Simulation summary

slab model of the antipolar orthorhombic Pbca HfO$_2$ (100) surface (free-standing, 6 cation layers), Miller indices refer to a 10.0 × 5.2 × 5.0 Å cell, 1 O per 26 Å² cell on each surface replaced by 2 F each
functional: r²SCAN on r²SCAN+rVV10 geometries
remark: not checked against measurements
surface energy (mean of both faces, relative to the crystal and free HF and H2O at 0 K): 0.46 J/m2
energy relative to the bulk monoclinic (P21/c) phase and free HF and H2O at 0 K: 169.0 meV per cation
energy of the crystal that it was cut from relative to the bulk monoclinic (P21/c) phase: 44.1 meV per cation
energy change from the bare film (per O replaced by 2 F, taking up HF and giving off H2O, negative if favorable): -2.717 eV
magnitude of the difference between its faces' vacuum levels: 0.00 eV

a free-standing (011) film of 8 cation layers cut from monoclinic (P21/c) ZrO2, with 3 HCl taken up on each face per 38 Å² cell
functional: r²SCAN on r²SCAN+rVV10 geometries
remark: not checked against measurements
surface energy (mean of both faces, relative to the crystal and free HCl at 0 K): -0.30 J/m2
energy relative to the bulk monoclinic (P21/c) phase and free HCl at 0 K: -87.9 meV per cation
energy change from the bare film (per HCl taken up, negative if favorable): -1.489 eV

freestanding (001)-oriented Hf$_{0.5}$Zr$_{0.5}$O$_2$ thin film 6 cation layers thick, cut from the ferroelectric orthorhombic Pca2_1 phase, polar c axis, alternating Hf/Zr planes, (1×2) surface cell, 1 O²⁻ added to the positive face and as many removed from the negative face per 53 Å²
functional: r²SCAN+rVV10
remark: not checked against measurements; it may have no barrier to the lower form; only metastable
surface energy (mean of both faces): 2.21 J/m2
energy relative to the bulk monoclinic (P21/c) phase: 647.8 meV per cation
energy above the lowest structure found for this film: 45 meV per cation
vacuum level at the polarization's positive face minus that at its negative face: -0.64 eV